DFT results

1. Ca2YSbO6 (R-3): DFT (r2SCAN) electrons per atom (filled shells, Y 4d) 1.3, band centre from the valence band top (filled shells, Y 4d) -2.20 eV, electrons per atom (filled shells, Sb 5s) 0.7, band centre from the valence band top (filled shells, Sb 5s) -7.01 eV, electrons per atom (filled shells, Sb 5p) 1.1, band centre from the valence band top (filled shells, Sb 5p) -3.86 eV